Calculated properties

1. Pb₄SSe₃ in I4/mmm, #139: DFT-PBE (remark: doubtful: the gap is so narrow that the bands may be inverted) me* 0.13 m_e
2. InGaAl2P4 in Pm, -1.5% uniaxial strain along [010]: DFT-PBEsol (remark: doubtful) me* 0.34 m_e
3. AuAsP₂Se₇ in C2, #5: r2SCAN+rVV10 me* 0.40 m_e
4. KF in Fm-3m, at 12 GPa: DFT-PBE me* 0.53 m_e
5. Ga₃InO₆ in Cm, #8, external pressure of 12 GPa: DFT-PBEsol me* 0.22 m_e
6. NaAuClI in Pmm2: PBE+D3(BJ) me* 0.24 m_e
7. 2H-AuAlO2 in P63/mmc, +1% biaxial strain in the (0001) plane, other dimensions held: DFT-PBEsol me* 0.53 m_e
8. GaSc₃N₄ in R3̄m, #166: DFT-PBEsol me* 0.32 m_e
9. AsScSe2Te in R3m: optB88-vdW me* 0.28 m_e
10. VNbO₅ in Cm, #8, +1.6% (001) biaxial strain: DFT (LDA) me* 1.04 m_e
11. 3R-RhCuO₂, -1.6% [11̄00] uniaxial strain: DFT-PBEsol (remark: doubtful) me* 0.51 m_e
12. SnSiO₄ in P3̄m1, #164: DFT-PBE me* 0.44 m_e
13. In₆P₅As in P3m1, #156: revPBE me* 0.04 m_e
14. Ga₂BP₃ in P3m1, #156: DFT-PBEsol me* 0.38 m_e
15. Al₂YScO₆ in I4̄2m, #121: DFT-PBEsol me* 1.04 m_e
16. Al₄ScYN₆ in Cm, #8, +1.5% (001) biaxial strain: SCAN me* 0.43 m_e
17. rhombohedral Al₄C₃, -1.5% (0001) biaxial strain: WC me* 0.34 m_e
18. GeSi₂N₄ in Pm, #6: DFT-PBEsol me* 0.40 m_e
19. GaAl₂LuO₆ in R3, #146: DFT (r2SCAN) me* 0.38 m_e
20. TiO₂ in P3₂21, #154: LAK me* 1.29 m_e; vs lab value: TiO2 (anatase, I41/amd): electron mass 1 m_e (single crystal)
21. Ga₂ScYN₄ in R3m, #160: DFT-PBEsol me* 0.31 m_e
22. Pt₂CsTe₃ in R3̄m, #166: LAK me* 0.28 m_e
23. rock-salt AgCl in Fm3̄m, #225: DFT-PBE me* 0.27 m_e; vs lab value: electron mass 0.43 m_e
24. Y2Al3BN6 in P3m1: DFT (r2SCAN) me* 0.25 m_e
25. Ca₃PbO₄ in C2/m, #12: DFT-PBEsol me* 1.53 m_e
26. SiCO4 in C2: DFT-PBE me* 3.54 m_e
27. SnTi₂Pb₃O₉ in Pm, #6: PBE+U (remark: doubtful) me* 0.46 m_e
28. K2TaNbO6 in P4mm, +2% biaxial strain in the (001) plane, other dimensions held: DFT (r2SCAN) (remark: doubtful) me* 0.45 m_e
29. SnF₂Br₂ in Cmmm, #65: PBE+D3(BJ) me* 0.39 m_e
30. Mo₃WS₈ in Imm2, #44: rev-vdW-DF2 (remark: doubtful) me* 0.60 m_e
31. zinc-blende AlN: DFT (r2SCAN) me* 0.37 m_e
32. TiZrSr₂O₆ in P4mm, #99, external pressure of 6 GPa: DFT-PBEsol me* 0.59 m_e